| compound | space group | system | functional | remark | result |
|---|---|---|---|---|---|
| Ag3CrF6 | R-3c | - | r²SCAN+U | - | highest phonon frequency 566 cm-1; highest longitudinal phonon frequency at gamma 564 cm-1; mean phonon frequency 215 cm-1; Debye temperature of the mean phonon frequency 412 K; widest phonon gap 98 cm-1; zero point energy 39.9 meV/atom |
| lautite (CuAsS) | - | - | r²SCAN with spin–orbit coupling | The undoped crystal's own electrons and holes change the coefficient by 10 μV/K or more up to 10¹⁹ per cm³ at 300 K, up to 10²⁰ at 600 K and up to 10²⁰ at 900 K, and the second set's often at heavier doping and lower temperature too. Those values, of which some even have their sign reversed, hang on the overlap, and on giving electrons and holes the same relaxation time. r2SCAN can close a real gap. HSE06 gives these bands a gap of 0.57 eV | undoped Seebeck coefficient (300 K) -54 μV/K; undoped Seebeck coefficient (600 K) -67 μV/K; undoped Seebeck coefficient (900 K) -61 μV/K |
| RuSbO₄ | No. 14 | at 600 K | DFT-r2SCAN | - | lattice thermal conductivity (a) 17 W/(m K); lattice thermal conductivity (b) 15 W/(m K); lattice thermal conductivity (c) 18 W/(m K) |
| GaCo₃Mn₂ | No. 164 | - | DFT-r2SCAN | - | highest phonon frequency 312 cm-1; mean phonon frequency 219 cm-1; Debye temperature of the mean phonon frequency 420 K; widest phonon gap 0 cm-1; zero point energy 40.7 meV/atom; isochoric specific heat at 298 K 0.381 J/(g K) |
| ZrBaTeO₆ | No. 163 | - | DFT-r2SCAN | - | rms displacement along one axis at 0 K (Ba) 0.040 Å; rms displacement along one axis at 0 K (Zr) 0.037 Å; rms displacement along one axis at 0 K (Te) 0.031 Å; rms displacement along one axis at 0 K (O) 0.059 Å |
| Os₂FrO₆ | No. 227 | - | DFT-r2SCAN | may be too low, without LO-TO splitting | highest phonon frequency 742 cm-1 |
| PdRuZr₂Sb₂ | No. 122 | - | DFT-r2SCAN | without LO-TO splitting | highest zone-center phonon frequency 223 cm-1 |
| BeAg₂SiS₄ | No. 82 | - | DFT-r2SCAN | - | elastic constant (C16) 0.4 GPa |
| Ca₃Mg₂FeC₆O₁₈ | No. 2 | - | r²SCAN+U | - | rms displacement at 298 K (Ca, a) 0.093 Å; rms displacement at 298 K (Ca, b) 0.087 Å; rms displacement at 298 K (Ca, c) 0.091 Å; rms displacement at 298 K (Mg, a) 0.079 Å; rms displacement at 298 K (Mg, b) 0.085 Å; rms displacement at 298 K (Mg, c) 0.083 Å |
| BaFe₃P₃O₁₂ | No. 74 | - | r²SCAN+U | - | mean on site force constant (Ba) 111 N/m; mean on site force constant (Fe) 187 N/m; mean on site force constant (P) 977 N/m; mean on site force constant (O) 327 N/m |
| Mn₂Ba₂O₅ | No. 55 | - | r²SCAN+U | - | nearest neighbours (Mn–O) 1.90 Å; nearest neighbours (Ba–O) 2.76 Å |
| Ag₂GeSeS₂ | No. 36 | - | DFT-r2SCAN | - | static dielectric constant 11 |
| SrTi2O5 | C2 | at 300 K | DFT-r2SCAN | - | lattice thermal conductivity (a) 1.5 W/(m K); lattice thermal conductivity (b) 2.5 W/(m K); lattice thermal conductivity (c) 1.7 W/(m K) |
| ZrHfCa₂N₄ | No. 10 | - | HSE06 with spin–orbit coupling | - | undoped carriers of each sign (900 K) 1.2e+16 per cm³ |
| SnGaBaH | No. 156 | - | DFT-r2SCAN | - | energy above hull 0.0 meV/atom; cohesive energy 3.24 eV/atom; density 5.59 g/cm³; formation energy with spin-orbit coupling -0.624 eV/atom |
| IrAgS₂ | No. 11 | - | DFT-r2SCAN | - | electronic permittivity 10.9; ionic permittivity 0.22; refractive index 3.31; birefringence 0.086; reflectance below the gap 0.287; electronic polarisability 14.4 Å³ per formula unit |